{"compound": "Zr4ZnSnC2", "space_group": "P-6m2", "system": "using the Ta4ZnSnC2 cell parameters", "method": "PBEsol", "electronic density of states near the Fermi level (within about 0.2 eV) [states/eV per atom]": 0.600}
{"compound": "AuAgBr5", "space_group": "C2/m", "method": "r2SCAN+D3(BJ)", "unit cell dimension a [Å]": 11.96, "lattice constant b [Å]": 5.145, "c [Å]": 7.779, "density ρ [g/cm^3]": 5.253, "mean nearest-neighbor separation [Å]": 2.481, "interaxial angle β in the conventional cell [degrees]": 111.5}
{"compound": "Sr2ReCdO6", "space_group": "Fm-3m", "method": "r2SCAN+D3(BJ)", "V/N [Å³/atom]": 14}
{"compound": "inverse spinel Mg2TiO4", "space_group": "Imma", "system": "+3% (001) biaxial strain, out-of-plane dimension fixed", "method": "PET-MAD-S 1.6 (machine-learned potential)", "strain energy E_s [meV per atom]": 19.92, "mean in-plane stress σ_∥ (positive = tensile) [GPa]": 9.388}
{"compound": "MgHg4S2Se3", "space_group": "R3m", "system": "-2.25% equibiaxial strain in (0001)", "method": "SevenNet-0 (machine-learned potential)", "strain energy E_s [meV per atom]": 6.238, "mean in-plane stress σ_∥ (positive = tensile) [GPa]": -1.553}
{"compound": "AgNaIn2Te4", "space_group": "Amm2", "method": "BEEF-vdW", "V/N [Å³/atom]": 38}
{"compound": "Sr2Pt4AgAs3", "space_group": "P-4m2", "method": "PET-MAD-S 1.6 (machine-learned potential)", "wavenumber of the lowest-lying optical phonon at the Brillouin zone centre (negative if imaginary) [cm⁻¹]": -31.51}
{"compound": "Sc4SbTe3", "space_group": "Pmm2", "method": "r2SCAN", "Debye temperature from elastic constants [K]": 302.1}
{"compound": "rock-salt InP", "space_group": "Fm-3m", "system": "+1.6% uniaxial deformation along [110]", "method": "HSE06", "theoretical bandgap energy [eV]": 0.0, "experiment": "unstrained InP (F-43m): band gap 1.41 eV (direct)"}
{"compound": "SrP", "space_group": "P6_3/mmc", "system": "from an initial WZ structure", "method": "MS-PBEl", "remark": "doubtful: it includes the strain energy of another functional's geometry", "relative energy vs. the C2/m polymorph [meV per atom]": 420.7}
{"compound": "Au7AgPdSn3", "space_group": "Imm2", "method": "PET-OMat-S (machine-learned potential)", "bulk modulus K [GPa]": 99}
{"compound": "VCd12", "space_group": "Im-3", "method": "LDA", "electronic density of states near the Fermi level (within about 0.4 eV) [states/eV per atom]": 0.507, "spin polarisation near the Fermi level [%]": 12.97, "highest spin moment of any atom [Bohr magnetons]": 1.988}
{"compound": "Ba3TaS6", "space_group": "C2/m", "method": "LDA", "theoretical bandgap energy [eV]": 0.0}
{"compound": "massicot (PbO)", "system": "+2% uniaxial deformation along [010]", "method": "LDA", "median of the optical transition energies [eV]": 4.689}
{"compound": "Cd4GeSiO8", "space_group": "P2/m", "system": "+2.4% biaxial strain in the (010) plane", "method": "rev-vdW-DF2", "average electron effective mass [m0]": 0.13}
{"compound": "C2H4O2SSe", "space_group": "Pc", "system": "P = 3 GPa", "method": "HSE06+D3(BJ)", "remark": "without LO-TO splitting", "maximum zone-center phonon frequency (no LO-TO splitting) [cm⁻¹]": 3253}